Computed values

Q: What does PBEsol give for tetragonal SrPt3Ga4 in #123?
A: The c33 is 147.3 GPa, the c44 is 29.93 GPa and the Poisson's ratio (Voigt–Reuss–Hill average) is 0.399.

Task: estimate the PBEsol result for tetragonal Be2GeSiAs4 in #82.
Answer: c33 134.6 GPa, c44 67.40 GPa, highest Γ-point phonon frequency of the simulation cell 558.6 1/cm, Poisson's ratio (Voigt–Reuss–Hill average) 0.216, longitudinal sound speed in the polycrystalline material 5.820 km/s and speed of sound (shear waves, polycrystal) 3.501 km/s

Q: What does PBEsol give for tetragonal SrHfIr2Al in #119?
A: The c33 is 198.2 GPa, the c44 is 36.87 GPa, the Poisson's ratio (Voigt–Reuss–Hill average) is 0.353, the longitudinal sound speed in the polycrystalline material is 4.029 km/s, the speed of sound (shear waves, polycrystal) is 1.921 km/s and the θD from elastic constants is 235.6 K.

Q: What does PBEsol give for Sr2CuO2ClBr in I4mm?
A: The c33 is 34.06 GPa, the c44 is 25.91 GPa, the Poisson's ratio (Voigt–Reuss–Hill average) is 0.225, the longitudinal sound speed in the polycrystalline material is 4.220 km/s, the speed of sound (shear waves, polycrystal) is 2.515 km/s and the θD from elastic constants is 314.7 K.

Q: What does PBEsol give for tetragonal Ir4Al in #87?
A: The c33 is 454.5 GPa, the c44 is 197.0 GPa, the Poisson's ratio (Voigt–Reuss–Hill average) is 0.292, the longitudinal sound speed in the polycrystalline material is 5.262 km/s, the speed of sound (shear waves, polycrystal) is 2.851 km/s and the θD from elastic constants is 393.2 K.

Q: What does r2SCAN give for tetragonal BeZnSnGeP4 in #82?
A: The c33 is 138.9 GPa, the c44 is 68.49 GPa, the highest Γ-point phonon frequency of the simulation cell is 538.3 1/cm, the enthalpy of mixing ΔH_mix from the I-4 end members Be2SnGeP4 and Zn2SnGeP4 is 16.01 meV/atom, the Poisson's ratio (Voigt–Reuss–Hill average) is 0.230 and the longitudinal sound speed in the polycrystalline material is 6.182 km/s.

Q: What does PBEsol give for tetragonal Ag2CdSiTe4 in #121?
A: The c33 is 58.88 GPa, the c44 is 21.14 GPa, the Poisson's ratio (Voigt–Reuss–Hill average) is 0.355, the longitudinal sound speed in the polycrystalline material is 3.396 km/s, the speed of sound (shear waves, polycrystal) is 1.612 km/s and the θD from elastic constants is 172.4 K.

Q: What does PBEsol give for Mo3Cr4 in I4/mmm?
A: The c33 is 478.4 GPa, the c44 is 88.67 GPa, the Poisson's ratio (Voigt–Reuss–Hill average) is 0.321, the longitudinal sound speed in the polycrystalline material is 6.831 km/s, the speed of sound (shear waves, polycrystal) is 3.506 km/s and the θD from elastic constants is 496.7 K.

Task: estimate the PBEsol result for rhombohedral Ba3Au2In7 in #166.
Answer: c33 81.90 GPa, c44 29.47 GPa and Poisson's ratio (Voigt–Reuss–Hill average) 0.270

Task: estimate the PBEsol result for hexagonal Hf4ZnAlN2 in #187.
Answer: c33 257.6 GPa, c44 114.7 GPa, Poisson's ratio (Voigt–Reuss–Hill average) 0.229, longitudinal sound speed in the polycrystalline material 5.166 km/s, speed of sound (shear waves, polycrystal) 3.062 km/s and θD from elastic constants 406.5 K

Q: What does r2SCAN give for rhombohedral Cs4BeP2 in #166?
A: The c33 is 34.52 GPa, the c44 is 4.94 GPa, the Poisson's ratio (Voigt–Reuss–Hill average) is 0.306, the longitudinal sound speed in the polycrystalline material is 2.631 km/s, the speed of sound (shear waves, polycrystal) is 1.392 km/s and the θD from elastic constants is 134.5 K.

Task: estimate the PBEsol result for trigonal Y3PSe2 in #164.
Answer: c33 126.8 GPa, c44 74.19 GPa, Poisson's ratio (Voigt–Reuss–Hill average) 0.258, longitudinal sound speed in the polycrystalline material 5.280 km/s, speed of sound (shear waves, polycrystal) 3.015 km/s and θD from elastic constants 352.3 K

Q: What does PBEsol give for CaNi2In2 in I4/mmm?
A: The c33 is 111.0 GPa, the c44 is 23.80 GPa, the Poisson's ratio (Voigt–Reuss–Hill average) is 0.367, the longitudinal sound speed in the polycrystalline material is 4.183 km/s, the speed of sound (shear waves, polycrystal) is 1.920 km/s and the θD from elastic constants is 240.2 K.

Task: estimate the HSE06 result for InB4N4P in R3m.
Answer: c33 588.8 GPa, c44 126.5 GPa and Poisson's ratio (Voigt–Reuss–Hill average) 0.272

Q: What does PBEsol give for rhombohedral Sc4PtNi2Au in #166?
A: The c33 is 186.9 GPa, the c44 is 43.17 GPa, the Poisson's ratio (Voigt–Reuss–Hill average) is 0.345, the longitudinal sound speed in the polycrystalline material is 4.670 km/s, the speed of sound (shear waves, polycrystal) is 2.272 km/s and the θD from elastic constants is 296.8 K.

Task: estimate the HSE06 result for hexagonal BaAg2Ga3 in #191.
Answer: c33 117.8 GPa, c44 36.29 GPa, Poisson's ratio (Voigt–Reuss–Hill average) 0.268, longitudinal sound speed in the polycrystalline material 3.705 km/s, speed of sound (shear waves, polycrystal) 2.087 km/s and θD from elastic constants 247.3 K